Calculations on the (100) surface of Ba3Al4 (Immm) (11.4 Å film) with r2SCAN yield a work function φ of 2.69 eV.
With PET-OMat-S (machine-learned potential), we obtain for the (100) surface of U2Co2Al (P4/mbm) (14.0 Å film) a γ$_{surf}$ of 1.92 J/m2.
With r2SCAN, we obtain for the (10-10) surface of titanium molybdenum silicide (TiMoSi) (P-62m) (5.9 Å thick film) a DOS within ~0.2 eV of E$_{F}$ of 0.867 states/eV per atom.
Calculations on CuNiO2 (C2/m) with EV93 yield a net magnetization of 0.25 μB/atom.
Calculations on In at the Zr position in monoclinic ZrO$_{2}$ (P2$_{1}$/c) (substituted fraction x = 1/16) with HSEsol yield a calculated max. energy gap near E$_{F}$ of 3.384 eV, a calculated E$_{LUMO}$ − E$_{HOMO}$ of 1.878 eV, a net spin magnetisation per cell of 1 μB and a highest spin moment of any atom of 0.577 μB. Experimentally, undoped ZrO2 (monoclinic, P21/c) has a band gap of 5.83 eV (direct).
With HSE06, we obtain for the (11-20) surface of rubidium zinc phosphide (RbZnP) (P6$_{3}$/mmc) (4.1 Å thick film) a CBM depth below vacuum of 1.31 eV.
Calculations on a neutral Ge monovacancy (site 1 of 2) in nickel germanide (Ni$_{2}$Ge) (P-62m) (27-atom supercell) with r2SCAN yield a DOS within ~0.4 eV of E$_{F}$ of 0.714 states/eV per atom.
Calculations on the Ti-Pt-Al compound Ti$_{2}$PtAl$_{3}$ (P6$_{3}$/mmc) with PBEsol yield a bulk modulus of 146 GPa.